With OFR2, we obtain for 1T-NbS₂ (P3̄m1) a DOS within ~0.4 eV of EF of 0.534 states/eV per atom.
Calculations on CoPt₃Al₂ (Cm) with EAM (force field) (remark: doubtful: it relaxed to a cell whose proportions differ from the given one's by over 8%) yield a bulk modulus B0 of 207 GPa.
Calculations on rutile-type CoF₂ with r2SCAN yield a net spin moment of 1.00 μB/atom.
With mTASK, we obtain for a two-dimensional structure of SnGeTe₂ (2L, twist angle 0°, Sn aligned over a subsurface Te atom) a DOS within ~0.2 eV of EF of 0.166 states/eV per atom.
Calculations on La₂SeSF₂ (P4mm) ((1,1) superlattice) with r2SCAN yield a volume of 19.8 Å^3/atom.
With r2SCAN, we obtain for HfW₂N (P4/nmm) a volume of 13.9 Å^3/atom.
With r2SCAN, we obtain for CsRbC2N2 (Pc) (2 + 2 superlattice) an effective mass of electrons of 0.79 m₀.
Calculations on W₂Rh₄CuNi (P4/mmm) ((1,1) superlattice) with r2SCAN yield a ρ_calc of 13.79 g/cm^3, an average distance from each atom to its closest neighbor of 2.655 Å, a unit-cell parameter a of 3.854 Å, a unit-cell edge length c of 7.305 Å, a mean bond length at the Cu site for 12-fold coordination of 2.679 Å and a mean bond length at the Ni site for 12-fold coordination of 2.678 Å.
With MACE-MPA-0 (machine-learned potential), we obtain for YSeS (Pmmm) ((1,1) superlattice) an enthalpy of formation of -1.62 eV/atom.
With HSE06, we obtain for Zn₂SnGeAs₄ (I4̄) ((1,1) superlattice) (remark: doubtful: a label or description may not fit the structure that was computed) a calculated band gap of 0.87 eV.
With HSE06, we obtain for SnPbO₂ (Pm) ((3,3) superlattice) a calculated band gap of 2.32 eV.
With HISS, we obtain for TiAg (Pmma) a DOS within ~0.4 eV of EF of 0.535 states/eV per atom, an electron spin polarization in an energy window around EF of 2.03 % and a highest spin magnetic moment among all atomic sites of 1.441 μB.